Formula	Symmetry	System	Theory	Remark	Result
CoPt	P-3m1	(10-10) surface, 6.9 Å film	r2SCAN	doubtful: the cells may differ in a second way, such as a distortion that only some of them made, so their differences needn't come from the stated change	net magnetic moment μ 1.18 μ_B/atom
Sn3AlCu4La2	P-4m2	neutral antisite aluminum on the lanthanum sublattice, 30-site supercell, all Δμ = 0 relative to the elemental phases	r²SCAN+SOC	-	ΔE_f 4.02 eV
Pt2NiCo8	Cm	-	EAM (force field)	-	arithmetic mean of the Voigt and Reuss shear moduli 56.65 GPa; E_VRH 154.4 GPa; max. Γ phonon freq. (computed cell) 290.3 cm^-1; Co8Ni3–Co8Pt3 mixing energy (C2/m endmembers as reference) -4.844 meV per atom; Poisson's ratio ν_H in the Hill approximation 0.363; aggregate compressional wave velocity V_P 4.690 km/s
CsLi3Ta2Nb2S12	C2/m	-	r2SCAN	-	E_f -1.13 eV/atom
W3MoS4Te4	Cm	-	MACE-MPA-0 (machine-learned potential)	doubtful: it includes the strain energy of another functional's geometry	E_f -0.43 eV/atom
fergusonite LaNbO4	C2/c	Ni substituting for Nb, 1 in 4	r2SCAN	-	M_tot per cell 5 Bohr magnetons; largest single-site spin moment (m_max) 2.183 Bohr magnetons
NiBa2Ge	R3m	neutral nickel vacancy, 28-site supercell, all Δμ = 0 relative to the elemental phases	PBEsol	-	ΔE_f 0.72 eV
CuVO3	Cm	(010) surface, 7.8 Å film	PBEsol	-	E_surf 0.89 J/m^2
V2Sc(110) surface	I4/mmm	11.2 Å slab	SevenNet-l3i5 (machine-learned potential)	-	E_surf 1.64 J/m^2
Cu5Ni	C2/m	-	LDA	-	density of states within about 0.2 eV of the Fermi energy 0.443 states/eV per atom
ScSmGe	I4/mmm	-	PBEsol	-	a-axis length 4.277 Å; unit-cell edge length c 15.77 Å; crystal density 6.169 g/cc; mean nearest-neighbour (NN) spacing 2.964 Å; shortest interatomic distance 2.872 Å
Sn2Pb2Se3Te	Pmmm	bismuth dopant on a tin site, 1-in-8 replacement	HSE06	doubtful: it includes the strain energy of another functional's geometry	ΔE_sub 0.66 eV
MgZr3Ir2NiAlGa	Pm	-	optB88-vdW	doubtful: it includes the strain energy of another functional's geometry	E_f -0.74 eV/atom
cementite-type Cr3C(010) surface	-	16.5 Å slab	HSE12s	-	density of states within about 0.2 eV of the Fermi energy 0.548 states/eV per atom
V4N3(100) surface	I4/mmm	10.1 Å slab	r2SCAN	-	workfunction 3.42 eV
ZrNb4CrC6	P2/m	neutral C vacancy (site 1 of 4), 24-atom cell	PBEsol	not the ground state	average outward relaxation of the first-neighbor shell around the defect 0.075 Å; largest host-atom relaxation distance 0.226 Å